Relaxed structures from a DFT study of interstitial O at the As core of the 90° Shockley partial in GaAs (F-43m)

They can include metastable forms and reference structures, such as a clean host or a free molecule. Learned potentials proposed many of the starting structures, and made any amorphous part.

The defect in the dipole's cell (As288Ga288O, charge -2), relaxed in r2SCAN:
577
Lattice="19.6274 -19.6999 0.0151 21.968 19.6999 -0.0305 0 0 16.0337" pbc="T T T"
Ga 22.716 -15.993 0.011
As 22.621 -13.535 0.01
Ga 17.993 -12.711 0.011
Ga 24.903 -12.672 0.004
As 10.979 -10.251 0.018
As 17.969 -10.249 0.011
As 24.879 -10.229 0.006
Ga 20.29 -9.43 0.012
As 20.332 -6.971 0.015
As 27.205 -6.979 0.011
Ga 29.511 -6.185 0.024
Ga 8.595 -6.114 0.017
Ga 15.705 -6.139 0.006
Ga 22.653 -6.142 0.016
As 8.503 -3.657 0.018
As 15.835 -3.684 0.004
As 22.791 -3.683 0.018
As 29.566 -3.726 0.043
Ga 3.811 -2.862 0.011
Ga 18.199 -2.868 0.016
Ga 25.123 -2.85 0.025
As 18.541 -0.425 0.02
Ga 1.111 0.418 0.019
Ga 20.871 0.417 0.022
As 35.43 2.815 -0.016
As 21.142 2.869 0.018
As 14.354 2.999 -0.001
Ga 16.638 3.748 0.011
Ga 23.477 3.705 0.031
As 30.598 6.105 0.015
As 16.71 6.181 0.008
As 23.583 6.163 0.014
Ga 19.002 6.992 0.006
Ga 25.914 6.981 0.023
Ga 32.933 6.956 -0.008
As 12.131 9.414 -0.008
As 19.023 9.438 -0.001
As 25.946 9.444 0.005
Ga 14.439 10.182 0.004
Ga 21.32 10.268 -0.004
Ga 28.274 10.261 0.008
As 14.419 12.607 0.02
As 21.281 12.721 -0.017
As 28.247 12.727 -0.009
Ga 23.582 13.549 -0.015
Ga 31.884 -3.024 0.134
As 3.452 -0.412 0.078
Ga 7.907 0.4 0.06
As 28.14 2.931 0.051
Ga 30.565 3.611 0.061
Ga 27.878 0.506 0.162
Ga 13.877 0.618 0.281
As 32.405 -0.633 0.54
Ga 11.636 0.612 1.311
As 34.679 -0.621 1.725
Ga 12.178 -6.049 1.945
As 12.24 -3.567 1.855
As 10.963 2.933 1.901
As 16.971 -16.819 2.002
Ga 19.274 -15.985 2.012
As 19.166 -13.531 2.012
As 26.043 -13.5 1.993
Ga 14.464 -12.744 2.013
Ga 21.472 -12.71 2.013
As 14.467 -10.26 2.009
As 21.443 -10.254 2.013
As 28.304 -10.25 1.995
Ga 30.61 -9.488 2.006
Ga 9.816 -9.388 2.028
Ga 16.801 -9.431 2.017
Ga 23.745 -9.42 2.015
As 30.6 -7.063 2.02
As 16.845 -6.962 2.024
As 23.781 -6.968 2.018
As 9.829 -6.895 2.016
Ga 19.184 -6.148 2.021
Ga 26.088 -6.147 2.019
As 5.026 -3.666 2.023
As 19.32 -3.689 2.03
As 26.199 -3.694 2.034
Ga 35.12 -3.026 1.96
Ga 21.666 -2.852 2.023
Ga 14.684 -2.81 1.985
As 21.995 -0.405 2.025
Ga 17.495 0.407 2.042
Ga 24.371 0.419 2.01
Ga 39.272 0.426 1.96
As 4.234 2.876 2
As 17.714 2.864 2.013
As 24.638 2.878 2.028
Ga 34.138 3.571 1.988
Ga 20.018 3.697 2.021
Ga 6.488 3.759 1.964
Ga 13.207 3.82 1.975
As 34.1 6.077 1.987
As 13.268 6.237 2.005
As 20.128 6.153 2.01
As 27.08 6.172 2.037
Ga 29.44 6.943 2.038
Ga 8.701 7.02 1.95
Ga 15.575 6.98 2.012
Ga 22.437 6.988 2.017
As 15.583 9.412 2.016
As 22.472 9.447 2.003
As 29.463 9.434 2.011
Ga 17.87 10.241 2.001
Ga 24.786 10.278 2.006
As 17.832 12.687 1.989
As 24.76 12.739 1.993
Ga 20.115 13.526 1.986
Ga 27.079 13.572 1.998
As 20.007 15.978 1.966
Ga 22.283 16.82 1.972
As 21.962 19.276 1.978
Ga 32.908 -6.342 2.055
As 32.904 -3.94 2.116
Ga 28.507 -2.871 2.069
Ga 7.346 -2.788 2.064
As 15.204 -0.401 2.066
Ga 4.649 0.427 2.067
As 31.707 2.792 2.089
Ga 27.001 3.711 2.083
As 28.813 -0.428 2.153
As 7.032 -0.335 2.206
Ga 31.154 0.39 2.328
As 11.751 -0.361 3.638
Ga 35.703 0.393 3.841
Ga 11.19 -2.75 3.916
As 38.096 -0.429 3.908
Ga 9.853 3.807 3.929
As 9.844 6.237 3.946
As 20.434 -16.821 4.015
Ga 22.725 -15.99 4.021
As 15.67 -13.548 4.011
As 22.618 -13.538 4.017
Ga 17.991 -12.72 4.015
Ga 24.909 -12.709 4.012
As 10.98 -10.263 4.024
As 17.971 -10.259 4.016
As 24.872 -10.261 4.015
Ga 13.301 -9.389 4.005
Ga 20.291 -9.437 4.017
Ga 27.167 -9.449 4.006
As 20.335 -6.98 4.02
As 27.175 -7.015 4.021
As 13.323 -6.899 3.985
Ga 29.473 -6.242 4.022
Ga 15.68 -6.11 4.025
Ga 22.65 -6.142 4.022
Ga 8.673 -5.999 4.026
As 29.522 -3.829 4.05
As 36.238 -3.766 3.998
As 22.78 -3.69 4.025
As 15.778 -3.644 4.036
As 8.7 -3.491 4.031
Ga 3.785 -2.874 4.014
Ga 18.162 -2.852 4.026
Ga 25.101 -2.85 4.043
As 3.443 -0.418 4.017
Ga 1.124 0.423 3.993
Ga 20.855 0.418 4.04
As 35.401 2.844 3.977
As 14.282 2.866 3.962
As 21.148 2.87 4.022
As 7.57 3.001 3.993
Ga 16.579 3.676 4.01
Ga 23.484 3.701 4.029
Ga 37.732 3.689 3.97
As 16.683 6.129 4.012
As 23.594 6.167 4.017
Ga 32.933 6.939 4.002
Ga 12.135 7.022 4.005
Ga 18.981 6.959 4.012
Ga 25.92 7.01 4.03
As 12.129 9.446 4.007
As 19.012 9.412 4.002
As 25.964 9.476 4.011
Ga 14.442 10.194 4.027
Ga 21.308 10.252 4.005
Ga 28.302 10.303 4.008
As 14.424 12.616 4.047
As 21.272 12.708 3.991
As 28.307 12.789 3.996
Ga 16.685 13.487 3.997
Ga 23.571 13.538 3.993
As 23.458 15.991 3.979
Ga 18.85 16.819 3.962
Ga 31.804 -3.022 4.091
As 18.509 -0.409 4.087
As 25.416 -0.408 4.052
Ga 14.049 0.393 4.053
As 28.149 2.827 4.082
Ga 30.563 3.589 4.115
As 30.596 6.088 4.062
Ga 27.782 0.355 4.203
Ga 8.071 0.613 4.292
As 31.443 -0.686 4.426
Ga 10.307 0.602 5.332
As 34.862 -0.473 5.923
Ga 39.251 0.415 5.928
As 10.937 2.925 5.91
As 16.951 -16.827 6.009
Ga 19.261 -15.998 6.017
As 19.158 -13.54 6.022
As 26.042 -13.498 6.029
Ga 14.494 -12.713 6.015
Ga 21.466 -12.718 6.023
As 21.435 -10.261 6.023
As 28.311 -10.252 6.005
As 14.479 -10.241 6.005
Ga 30.612 -9.468 6.025
Ga 9.815 -9.395 6.027
Ga 16.81 -9.428 6.017
Ga 23.738 -9.426 6.017
As 16.851 -6.968 6.015
As 23.77 -6.977 6.026
As 30.607 -7.042 6.028
As 9.827 -6.901 6.028
Ga 19.186 -6.154 6.02
Ga 26.076 -6.154 6.025
Ga 12.173 -6.053 6.009
As 5.001 -3.696 6.011
As 19.312 -3.701 6.019
As 26.184 -3.712 6.042
As 12.227 -3.566 6.008
Ga 21.649 -2.865 6.023
Ga 35.091 -2.933 5.991
Ga 7.306 -2.809 6.013
Ga 28.468 -2.825 6.02
As 21.955 -0.418 6.034
Ga 24.272 0.428 6.029
As 4.23 2.881 6.014
As 17.691 2.858 6.022
As 24.618 2.879 6.036
Ga 13.229 3.711 5.974
Ga 20.009 3.683 6.021
Ga 34.203 3.662 6.02
Ga 6.494 3.761 6.021
As 20.121 6.144 6.017
As 34.144 6.135 6.003
As 13.257 6.158 5.99
As 27.07 6.17 6.033
Ga 15.558 6.95 6.016
Ga 8.707 7.011 5.967
Ga 22.433 6.976 6.018
Ga 29.419 6.966 6.039
As 15.581 9.388 6.024
As 22.468 9.436 6.009
As 29.455 9.449 6.018
Ga 17.87 10.222 6.004
Ga 24.78 10.269 6.013
As 17.841 12.667 5.99
As 24.749 12.726 5.998
Ga 20.116 13.531 5.992
Ga 27.067 13.55 5.994
As 20.013 15.988 5.972
Ga 22.29 16.83 5.982
As 21.982 19.289 5.968
Ga 32.906 -6.28 6.062
As 32.882 -3.86 6.095
Ga 14.639 -2.783 6.063
As 29.002 -0.464 6.115
As 6.75 -0.399 6.095
Ga 4.471 0.417 6.054
Ga 17.315 0.414 6.084
As 31.887 2.777 6.111
Ga 26.985 3.704 6.053
As 14.922 -0.333 6.206
Ga 32.567 0.37 6.249
As 10.197 -0.386 7.64
Ga 10.814 -2.774 7.915
Ga 27.648 0.367 7.906
Ga 35.948 0.381 7.9
Ga 9.869 3.773 7.93
As 20.426 -16.824 8.025
Ga 22.716 -15.994 8.027
As 15.673 -13.534 8.024
As 22.62 -13.537 8.026
Ga 17.993 -12.713 8.028
Ga 24.902 -12.674 8.02
As 10.974 -10.262 8.034
As 17.965 -10.252 8.027
As 24.877 -10.233 8.022
Ga 13.306 -9.423 8.013
Ga 20.284 -9.436 8.027
Ga 27.181 -9.431 8.009
As 20.318 -6.98 8.032
As 27.202 -6.989 8.022
As 13.351 -6.947 7.992
Ga 22.634 -6.153 8.029
Ga 29.507 -6.199 8.03
Ga 8.595 -6.114 8.033
Ga 15.7 -6.143 8.022
As 29.549 -3.757 8.018
As 36.246 -3.796 7.972
As 8.503 -3.657 8.034
As 15.828 -3.687 8.02
As 22.746 -3.7 8.037
Ga 3.812 -2.862 8.027
Ga 18.188 -2.873 8.03
Ga 25.059 -2.86 8.023
As 18.519 -0.429 8.032
As 38.246 -0.439 7.975
Ga 1.115 0.418 8.036
Ga 20.839 0.419 8.026
As 28.123 2.824 8.043
As 35.438 2.818 8.004
As 7.625 2.881 8.001
As 21.136 2.868 8.031
As 14.355 2.997 8.014
Ga 16.639 3.744 8.026
Ga 23.472 3.702 8.034
Ga 37.742 3.705 7.997
As 30.587 6.076 8.03
As 9.839 6.206 7.964
As 16.711 6.178 8.024
As 23.58 6.162 8.028
Ga 32.921 6.94 8.006
Ga 12.139 6.977 7.991
Ga 19.004 6.988 8.021
Ga 25.909 6.985 8.035
As 12.137 9.403 7.993
As 19.024 9.435 8.015
As 25.943 9.447 8.021
Ga 14.437 10.192 8.025
Ga 21.32 10.266 8.011
Ga 28.272 10.261 8.024
As 14.418 12.622 8.043
As 21.282 12.72 7.999
As 28.246 12.727 8.008
Ga 16.693 13.465 7.99
Ga 23.582 13.55 8.002
As 23.477 16.004 7.988
Ga 18.86 16.798 7.982
Ga 31.853 -3.03 8.142
As 3.455 -0.412 8.095
As 25.31 -0.416 8.054
Ga 7.907 0.4 8.076
Ga 30.54 3.571 8.064
Ga 13.883 0.616 8.295
As 32.366 -0.639 8.542
Ga 11.639 0.61 9.326
As 34.665 -0.605 9.729
As 12.239 -3.569 9.873
As 28.7 -0.454 9.94
As 10.965 2.931 9.917
As 16.977 -16.818 10.021
Ga 19.278 -15.985 10.03
As 19.166 -13.532 10.029
As 26.043 -13.504 10.008
Ga 14.458 -12.752 10.028
Ga 21.471 -12.713 10.029
As 14.46 -10.267 10.026
As 21.438 -10.258 10.029
As 28.306 -10.259 10.007
Ga 30.621 -9.522 10.01
Ga 9.813 -9.393 10.042
Ga 16.794 -9.437 10.034
Ga 23.74 -9.428 10.029
As 30.619 -7.105 10.004
As 16.835 -6.969 10.042
As 23.77 -6.978 10.03
As 9.827 -6.898 10.032
Ga 19.173 -6.156 10.039
Ga 26.078 -6.167 10.023
Ga 12.176 -6.052 9.962
As 5.027 -3.666 10.04
As 26.165 -3.714 10.021
Ga 35.12 -3.007 9.976
Ga 21.633 -2.861 10.043
Ga 28.473 -2.919 10.014
Ga 14.683 -2.812 10.005
Ga 24.221 0.435 10.044
Ga 39.295 0.43 9.987
As 4.234 2.874 10.017
As 17.713 2.861 10.031
As 24.614 2.878 10.045
Ga 34.14 3.557 10.002
Ga 20.017 3.694 10.038
Ga 26.992 3.689 10.043
Ga 6.488 3.756 9.98
Ga 13.209 3.818 9.992
As 34.09 6.065 10.003
As 13.268 6.236 10.021
As 20.127 6.151 10.027
As 27.075 6.158 10.04
Ga 29.433 6.933 10.044
Ga 8.701 7.013 9.965
Ga 15.576 6.976 10.027
Ga 22.436 6.987 10.03
As 15.585 9.409 10.031
As 22.472 9.446 10.019
As 29.461 9.427 10.025
Ga 17.872 10.238 10.019
Ga 24.785 10.279 10.022
As 17.836 12.684 10.007
As 24.761 12.739 10.01
Ga 20.119 13.523 10.004
Ga 27.08 13.573 10.015
As 20.015 15.974 9.987
Ga 22.29 16.818 9.991
As 21.977 19.275 10.001
Ga 32.907 -6.326 10.082
As 32.891 -3.908 10.139
As 19.296 -3.698 10.051
Ga 7.347 -2.789 10.081
As 15.203 -0.402 10.087
As 21.893 -0.41 10.064
Ga 4.651 0.426 10.084
Ga 17.493 0.404 10.065
As 31.688 2.755 10.106
As 7.034 -0.335 10.222
Ga 30.995 0.369 10.266
As 11.751 -0.361 11.656
Ga 35.708 0.395 11.842
Ga 11.19 -2.75 11.934
As 38.1 -0.43 11.921
Ga 27.636 0.462 11.893
Ga 9.854 3.804 11.946
As 20.435 -16.822 12.033
Ga 22.726 -15.993 12.039
As 15.668 -13.547 12.028
As 22.615 -13.543 12.034
Ga 17.991 -12.72 12.031
Ga 24.906 -12.719 12.028
As 10.977 -10.266 12.04
As 17.969 -10.26 12.033
As 24.864 -10.275 12.03
Ga 27.16 -9.477 12.018
Ga 13.299 -9.392 12.022
Ga 20.288 -9.439 12.033
As 20.33 -6.982 12.036
As 27.159 -7.047 12.026
As 13.32 -6.901 12.003
Ga 29.479 -6.365 12.004
Ga 15.677 -6.112 12.045
Ga 22.645 -6.148 12.034
Ga 8.673 -6 12.043
As 29.493 -3.961 11.97
As 36.239 -3.764 12.007
As 22.768 -3.693 12.039
As 8.7 -3.492 12.048
Ga 3.788 -2.875 12.033
Ga 25.09 -2.868 12.026
As 3.449 -0.419 12.037
As 25.346 -0.41 12.04
Ga 1.132 0.423 12.015
As 35.405 2.843 11.992
As 14.281 2.867 11.982
As 21.142 2.872 12.046
As 7.569 3.001 12.01
Ga 16.579 3.674 12.028
Ga 23.475 3.712 12.043
Ga 37.737 3.692 11.985
As 16.683 6.126 12.028
As 9.844 6.235 11.963
As 23.59 6.174 12.036
Ga 32.932 6.936 12.018
Ga 12.136 7.017 12.024
Ga 18.982 6.957 12.029
Ga 25.921 7.003 12.038
As 12.13 9.441 12.027
As 19.013 9.409 12.019
As 25.965 9.471 12.025
Ga 14.443 10.188 12.04
Ga 21.31 10.25 12.023
Ga 28.301 10.302 12.022
As 21.275 12.705 12.01
As 28.307 12.788 12.012
Ga 16.689 13.488 12.012
Ga 23.573 13.536 12.011
As 23.462 15.989 11.998
Ga 18.855 16.819 11.978
As 15.773 -3.646 12.058
Ga 31.732 -3.114 12.133
Ga 18.156 -2.854 12.054
As 18.49 -0.41 12.125
Ga 14.049 0.393 12.075
Ga 20.827 0.422 12.095
As 28.137 2.862 12.082
Ga 30.575 3.593 12.121
As 30.591 6.088 12.074
As 14.428 12.612 12.06
Ga 8.071 0.613 12.309
As 31.282 -0.711 12.507
Ga 10.307 0.602 13.349
As 29.022 -0.768 13.498
As 34.791 -0.472 13.892
Ga 39.25 0.417 13.943
As 10.936 2.925 13.928
As 16.952 -16.826 14.025
Ga 19.262 -15.997 14.034
As 19.156 -13.54 14.039
As 26.042 -13.5 14.047
Ga 14.495 -12.712 14.033
Ga 21.464 -12.721 14.04
As 21.432 -10.264 14.04
As 28.309 -10.256 14.024
As 14.48 -10.239 14.023
Ga 30.612 -9.477 14.049
Ga 9.815 -9.394 14.044
Ga 16.812 -9.426 14.035
Ga 23.734 -9.437 14.033
As 16.855 -6.966 14.033
As 23.761 -6.988 14.039
As 9.826 -6.901 14.045
Ga 19.191 -6.152 14.04
Ga 26.069 -6.193 14.037
Ga 12.173 -6.053 14.027
As 5.002 -3.697 14.029
As 19.324 -3.697 14.041
As 26.151 -3.746 14.037
As 12.226 -3.566 14.027
Ga 28.487 -3.125 13.991
Ga 21.665 -2.861 14.049
Ga 35.081 -2.934 13.992
Ga 7.307 -2.809 14.031
As 4.23 2.88 14.032
As 17.69 2.86 14.044
Ga 13.228 3.713 13.995
Ga 20.009 3.687 14.045
Ga 34.207 3.664 14.033
Ga 6.494 3.76 14.039
As 20.121 6.146 14.037
As 34.143 6.138 14.02
As 13.255 6.161 14.013
As 27.072 6.171 14.046
Ga 15.558 6.946 14.031
Ga 8.707 7.007 13.985
Ga 22.433 6.979 14.039
As 15.581 9.383 14.036
As 22.469 9.437 14.028
As 29.455 9.451 14.033
Ga 17.87 10.221 14.021
Ga 24.782 10.265 14.029
As 17.842 12.666 14.006
As 24.751 12.723 14.016
Ga 20.118 13.53 14.008
Ga 27.068 13.549 14.011
As 20.013 15.987 13.987
Ga 22.291 16.829 13.998
As 21.98 19.288 13.983
As 30.604 -7.05 14.053
Ga 32.908 -6.302 14.073
As 32.877 -3.877 14.115
Ga 14.637 -2.783 14.085
As 6.751 -0.399 14.113
As 21.991 -0.414 14.065
Ga 4.473 0.417 14.073
Ga 17.308 0.416 14.118
Ga 24.319 0.439 14.072
As 31.881 2.792 14.127
As 24.61 2.888 14.055
Ga 26.963 3.707 14.072
Ga 29.422 6.971 14.057
As 14.916 -0.333 14.231
Ga 32.504 0.385 14.328
O 29.269 0.071 15.011
As 10.197 -0.386 15.658
Ga 10.813 -2.774 15.933
Ga 35.899 0.366 15.894
Ga 9.868 3.774 15.948
As 20.426 -16.823 16.042
As 15.673 -13.535 16.041
Ga 13.312 -9.416 16.031
Ga 27.184 -9.425 16.028
As 13.356 -6.942 16.009
As 36.239 -3.793 15.978
As 25.525 -0.405 16.014
As 38.215 -0.436 15.973
As 7.625 2.882 16.019
Ga 37.737 3.702 16.011
As 9.837 6.208 15.984
Ga 12.135 6.985 16.015
Ga 16.689 13.466 16.002
As 23.476 16.003 16.005
Ga 18.854 16.801 15.991
